Crystal, Space group, Method, Formation energy of a compound per P atom by the RPA [eV]
TiP2 (titanium diphosphide), Pnma, derived from the RPA on formation and cohesion (on PBEsol's orbitals), -1.26